- SrTiO3–BaZrO3 perovskite superlattice with (111) orientation, 3 and 1 cation planes in turn, stress-free, space group R3, pseudocubic axes a ≤ b ≤ c: r2SCAN+rVV10 (remark: this method missed its lab check; functionals disagree on how polar it is; the cell is polar, so this may be a frozen ferroelectric's response; omits the quantum motion that keeps real SrTiO3 non-polar) fraction of the a-axis ionic permittivity due to the soft mode 0.22, soft-mode dielectric strength normalised to the sum over all polar phonons (E ∥ b) 0.22, soft-mode fraction of the ionic dielectric constant along c 0.22
- SrTiO3 (perovskite), (110) film clamped to the lattice of CaRuO3, space group Imma, pseudocubic axes a ≤ b: LDA (remark: the same calculation in r2SCAN+rVV10 missed its lab check; functionals disagree on whether it's polar; r2SCAN+rVV10 missed a lab check of how strain shifts anatase's soft mode; omits the quantum motion that keeps real SrTiO3 non-polar) fraction of the a-axis ionic permittivity due to the soft mode 0.50, soft-mode dielectric strength normalised to the sum over all polar phonons (E ∥ b) 0.50
- SrTiO3–BaTiO3 perovskite superlattice with (111) orientation, 3 and 1 cation planes in turn, stress-free, space group Cm, pseudocubic axes a ≤ b ≤ c: r2SCAN+rVV10 (remark: this method missed its lab check; the cell is polar, so this may be a frozen ferroelectric's response; omits the quantum motion that keeps real SrTiO3 non-polar) fraction of the a-axis ionic permittivity due to the soft mode 0.51, soft-mode dielectric strength normalised to the sum over all polar phonons (E ∥ b) 0.51